Simulation summary

With r2SCAN+rVV10, we obtain for rubidium germanium triiodide (space group Pna2₁, orthorhombic) an occupation n_4p per Rb atom of 6.0, a barycentre of the filled part of the Rb 4p band referenced to the valence band edge E_v of -10.85 eV, an occupation n_4s per Ge atom of 1.9, a barycentre of the filled part of the Ge 4s band referenced to the valence band edge E_v of -6.96 eV, an occupation n_4p per Ge atom of 2.0 and an occupation n_5p per I atom of 5.3.
Calculations on ZrSnSeS3 (space group Pmn21) with r2SCAN+rVV10 yield an occupation n_3p per S atom of 4.6 and a barycentre of the filled part of the S 3p band referenced to the valence band edge E_v of -2.20 eV.
Calculations on Sm2Si2O7 (space group P-1) with DFT (r2SCAN) yield an occupation n_5d per Sm atom of 1.1, a barycentre of the filled part of the Sm 5d band referenced to the valence band edge E_v of -2.51 eV, an occupation n_3p per Si atom of 0.9, a barycentre of the filled part of the Si 3p band referenced to the valence band edge E_v of -3.71 eV, an occupation n_2p per O atom of 5.0 and a barycentre of the filled part of the O 2p band referenced to the valence band edge E_v of -2.06 eV.
With DFT (r2SCAN), we obtain for CaLaON (space group P4/mmm) an occupation n_5d per La atom of 1.5, a barycentre of the filled part of the La 5d band referenced to the valence band edge E_v of -2.61 eV, an occupation n_4f per La atom of 0.2, a barycentre of the filled part of the La 4f band referenced to the valence band edge E_v of -1.93 eV, an occupation n_2p per O atom of 5.1 and a barycentre of the filled part of the O 2p band referenced to the valence band edge E_v of -3.61 eV.
With DFT (r2SCAN), we obtain for Ce5SmN6 (space group C2/m) an occupation n_5d per Ce atom of 1.6, a centre of gravity of the occupied Ce 5d states with respect to the Fermi energy of -2.81 eV, an occupation n_4f per Ce atom of 1.0, a centre of gravity of the occupied Ce 4f states with respect to the Fermi energy of -0.99 eV, an occupation n_5d per Sm atom of 1.5 and a centre of gravity of the occupied Sm 5d states with respect to the Fermi energy of -2.62 eV.
With DFT (r2SCAN), we obtain for Au₃Ge (space group Pmm2, orthorhombic) an occupation n_5d per Au atom of 9.7, a centre of gravity of the occupied Au 5d states with respect to the Fermi energy of -4.51 eV, an occupation n_4s per Ge atom of 1.8, a centre of gravity of the occupied Ge 4s states with respect to the Fermi energy of -7.93 eV, an occupation n_4p per Ge atom of 2.7 and a centre of gravity of the occupied Ge 4p states with respect to the Fermi energy of -4.24 eV.
With DFT (r2SCAN), we obtain for Ba₂Pd₃CuGe₄ (space group P-4m2, tetragonal) an occupation n_4s per Ge atom of 1.6, a centre of gravity of the occupied Ge 4s states with respect to the Fermi energy of -8.36 eV, an occupation n_4p per Ge atom of 3.1 and a centre of gravity of the occupied Ge 4p states with respect to the Fermi energy of -2.69 eV.
With DFT (r2SCAN), we obtain for Ni₃Zn₂P (space group R-3m, rhombohedral) an occupation n_3d per Ni atom of 8.9, a centre of gravity of the occupied Ni 3d states with respect to the Fermi energy of -2.34 eV, an occupation n_3d per Zn atom of 10, a centre of gravity of the occupied Zn 3d states with respect to the Fermi energy of -7.69 eV, an occupation n_3p per P atom of 4.0 and a centre of gravity of the occupied P 3p states with respect to the Fermi energy of -5.86 eV.
Calculations on KMn(SeO₄)₂ (space group P-1, triclinic) with DFT (r2SCAN) yield an occupation n_3p per K atom of 6.0, a barycentre of the filled part of the K 3p band referenced to the valence band edge E_v of -11.68 eV, an occupation n_3d per Mn atom of 4.9, a barycentre of the filled part of the Mn 3d band referenced to the valence band edge E_v of -3.07 eV, an occupation n_4p per Se atom of 1.4 and a barycentre of the filled part of the Se 4p band referenced to the valence band edge E_v of -6.56 eV.
With DFT (r2SCAN), we obtain for Ni₅Cu (space group Amm2, orthorhombic) an occupation n_3d per Ni atom of 8.8, a centre of gravity of the occupied Ni 3d states with respect to the Fermi energy of -2.23 eV, an occupation n_3d per Cu atom of 9.8 and a centre of gravity of the occupied Cu 3d states with respect to the Fermi energy of -3.06 eV.
Calculations on Bi(SO₄)F (space group C2/m, monoclinic) with DFT (r2SCAN) yield an occupation n_6s per Bi atom of 1.9, a barycentre of the filled part of the Bi 6s band referenced to the valence band edge E_v of -7.59 eV, an occupation n_6p per Bi atom of 1.1, a barycentre of the filled part of the Bi 6p band referenced to the valence band edge E_v of -4.99 eV, an occupation n_3p per S atom of 1.2 and a barycentre of the filled part of the S 3p band referenced to the valence band edge E_v of -6.05 eV.
Calculations on TbSeBr (space group Pmmn, orthorhombic) with r2SCAN+rVV10 yield an occupation n_5d per Tb atom of 1.8, an occupation n_4p per Se atom of 4.7, a barycentre of the filled part of the Se 4p band referenced to the valence band edge E_v of -1.47 eV, an occupation n_4p per Br atom of 5.4 and a barycentre of the filled part of the Br 4p band referenced to the valence band edge E_v of -2.17 eV.
Calculations on Nb2PtSe4S2 (space group C2/m) with r2SCAN+rVV10 yield an occupation n_5d per Pt atom of 8.7, a centre of gravity of the occupied Pt 5d states with respect to the Fermi energy of -3.42 eV, an occupation n_4d per Nb atom of 3.9, an occupation n_4p per Se atom of 4.3, a centre of gravity of the occupied Se 4p states with respect to the Fermi energy of -3.42 eV and an occupation n_3p per S atom of 4.4.
With DFT (r2SCAN), we obtain for PtCu₄ (space group I4/m, tetragonal) an occupation n_5d per Pt atom of 9.3, a centre of gravity of the occupied Pt 5d states with respect to the Fermi energy of -3.32 eV, an occupation n_3d per Cu atom of 9.8 and a centre of gravity of the occupied Cu 3d states with respect to the Fermi energy of -2.78 eV.
Calculations on GaCr₃VTe₈ (space group R3m, rhombohedral) with r2SCAN+rVV10 yield an occupation n_4s per Ga atom of 1.2, a centre of gravity of the occupied Ga 4s states with respect to the Fermi energy of -7.60 eV, an occupation n_4p per Ga atom of 1.9, an occupation n_3d per Cr atom of 4.9, a centre of gravity of the occupied Cr 3d states with respect to the Fermi energy of -2.33 eV and an occupation n_3d per V atom of 3.8.
With r2SCAN+rVV10, we obtain for C₁₆H₁₇NO₂ (space group P-1, triclinic) an occupation n_2p per N atom of 3.3 and a barycentre of the filled part of the N 2p band referenced to the valence band edge E_v of -6.24 eV.
With DFT (r2SCAN), we obtain for CsCdVO₄ (space group P2₁, monoclinic) an occupation n_5p per Cs atom of 6.0, a barycentre of the filled part of the Cs 5p band referenced to the valence band edge E_v of -6.22 eV, an occupation n_4d per Cd atom of 9.9, a barycentre of the filled part of the Cd 4d band referenced to the valence band edge E_v of -6.35 eV, an occupation n_3d per V atom of 3.0 and a barycentre of the filled part of the V 3d band referenced to the valence band edge E_v of -2.78 eV.
With r2SCAN+rVV10, we obtain for As2Te2Se (space group R-3m) an occupation n_4s per As atom of 1.9, a barycentre of the filled part of the As 4s band referenced to the valence band edge E_v of -10.54 eV, an occupation n_4p per As atom of 2.9, an occupation n_5s per Te atom of 1.9, a barycentre of the filled part of the Te 5s band referenced to the valence band edge E_v of -11.12 eV and an occupation n_5p per Te atom of 4.1.
With r2SCAN+U, we obtain for CaInUCl₆ (space group P-31c, trigonal) an occupation n_5s per In atom of 2.0, a barycentre of the filled part of the In 5s band referenced to the valence band edge E_v of -3.37 eV, an occupation n_5p per In atom of 0.6, an occupation n_6d per U atom of 1.6, an occupation n_5f per U atom of 3.2 and a barycentre of the filled part of the U 5f band referenced to the valence band edge E_v of -0.06 eV.
With r2SCAN+rVV10, we obtain for Ca₂AcPaSe₆ (space group R3, rhombohedral) an occupation n_6d per Ac atom of 1.8, an occupation n_5f per Ac atom of 0.5, a barycentre of the filled part of the Ac 5f band referenced to the valence band edge E_v of -2.17 eV, an occupation n_6d per Pa atom of 2.7, an occupation n_5f per Pa atom of 1.7 and a barycentre of the filled part of the Pa 5f band referenced to the valence band edge E_v of -0.76 eV.
Calculations on SmMn₇O₁₂ (space group Im-3, cubic) with r2SCAN+U yield an occupation n_5d per Sm atom of 1.2, a centre of gravity of the occupied Sm 5d states with respect to the Fermi energy of -4.84 eV, an occupation n_3d per Mn atom of 4.9, a centre of gravity of the occupied Mn 3d states with respect to the Fermi energy of -4.78 eV, an occupation n_2p per O atom of 5.1 and a centre of gravity of the occupied O 2p states with respect to the Fermi energy of -4.66 eV.
With DFT (r2SCAN), we obtain for Ca₅Si₇ (space group P-62m, hexagonal) an occupation n_3p per Si atom of 3.4 and a centre of gravity of the occupied Si 3p states with respect to the Fermi energy of -3.25 eV.
Calculations on CsLi2SbS4 (space group I-42m) with r2SCAN+rVV10 yield an occupation n_5p per Cs atom of 6.0, a barycentre of the filled part of the Cs 5p band referenced to the valence band edge E_v of -6.47 eV, an occupation n_5s per Sb atom of 1.3, a barycentre of the filled part of the Sb 5s band referenced to the valence band edge E_v of -10.23 eV, an occupation n_5p per Sb atom of 2.5 and an occupation n_3p per S atom of 4.9.
With r2SCAN+rVV10, we obtain for C₁₉H₁₆O₃ (space group P-1, triclinic) an occupation n_2p per C atom of 2.8, a barycentre of the filled part of the C 2p band referenced to the valence band edge E_v of -4.76 eV, an occupation n_1s per H atom of 0.7, a barycentre of the filled part of the H 1s band referenced to the valence band edge E_v of -5.37 eV, an occupation n_2p per O atom of 4.5 and a barycentre of the filled part of the O 2p band referenced to the valence band edge E_v of -3.75 eV.